Calculated properties

Compound & Symmetry & System & Theory & Remark & Result \\
\hline
monoclinic CdZnGa$_4$O$_8$ & C2/m & - & RPBE & doubtful: it includes the strain energy of another functional's geometry & formation energy per atom -1.4 eV/atom \\
orthorhombic SnSi$_3$O$_8$ & Immm & substitutional bismuth on the tin site (BiSn), 1/4 substitution & AM05 & doubtful: it includes the strain energy of another functional's geometry & ΔE$_{sub}$ 4.5 eV \\
Al2AsSb & Cm & - & PET-OMat-S (machine-learned potential) & - & bulk elastic modulus 67 GPa \\
cubic IrCoAl$_2$(110) slab & Fm$\bar{3}$m & 12.4 Å slab & PBEsol & - & surface energy 2.2 J/m2 \\
triclinic TiVMo$_2$O$_8$ & P$\bar{1}$ & - & BLYP & - & net magnetization 0.1 μB/atom \\
monoclinic In$_2$AlPSb$_2$(010) slab & Cm & 4.4 Å slab & PBEsol & - & electron affinity (EA) 3.7 eV \\
tetragonal Zn$_2$CdF$_2$Br$_4$ & I4/mmm & - & LDA & - & V/N 23 Å3/atom \\
Ge2TeSe & Pmc21 & sheet, 3 layers & LDA & doubtful & electron affinity (EA) 3.9 eV \\
tetragonal Fe$_2$SeTe & P4/nmm & - & PBE+D3(BJ) & - & formation energy per atom -0.1 eV/atom \\
Ti4InAlC2 & P-6m2 & Si substituting for Al, 1 in 4 & PBE+rVV10L & doubtful: it includes the strain energy of another functional's geometry & ΔE$_{sub}$ -0.4 eV \\
PbSn2C3 & P3m1 & Al substituting for Sn (site 2 of 2), 1 in 8 & LDA & doubtful: it includes the strain energy of another functional's geometry & ΔE$_{sub}$ -0.6 eV \\
CaLi2 & - & (10-10) film, about 11 Å thick, with Ba for the outermost Ca & PBE & - & WF 2.2 eV \\
orthorhombic CoNi$_4$Si$_{10}$ & Immm & substitutional zinc on the nickel site (ZnNi) (site 2 of 2), 1/8 substitution & PW91 & - & DOS within ~0.4 eV of E$_F$ 0.279 states/eV per atom \\
monoclinic GaAlGeO$_5$ & Pc & neutral aluminum vacancy (VAl) (5-fold site), 32 atoms/cell & PBE & - & average outward displacement of the defect's nearest neighbors 0.148 Å; maximum host-atom displacement 0.539 Å \\
HfSnS4 & Imma & (110) surface, 7.7 Å film & HSE06@PBE & - & ionization energy 6.7 eV \\
NiFe & Pmmn & (100) surface, 6.3 Å film & PBEsol & - & surface energy 2.7 J/m2 \\